Calculated properties

[PBEsol on HSE06 geometries] monoclinic zirconium oxide, Cl-for-O substitution paired with an O self-interstitial (Cl_{O}–O_{i}), charge -2, spin 1/2, on the O site with 3 Zr at a mean 2.09 Å, about C1 symmetry, nucleus: Zr with 7 O at 2.06 to 2.28 Å, 3.15 Å from the atom with the most spin (remark: hardly checked against measurements for such a metal; much of the isotropic part may be the PAW potential's error; the isotropic part is numerically unsure by about 3 MHz; the orbital term is left out, and may be large; the isotropic part lacks core polarization): isotropic hyperfine parameter a for zirconium-91 = 19.4 MHz